1. Co replacing Al at the Σ7 (321) symmetric tilt boundary about [1̄11] in CsCl-type RuAl, A = 1.00 nm² per solute: RPBE (remark: not checked against measurements) minimum segregation energy over all sites, relative to a substitutional site in bulk RuAl (negative if bound) -0.44 eV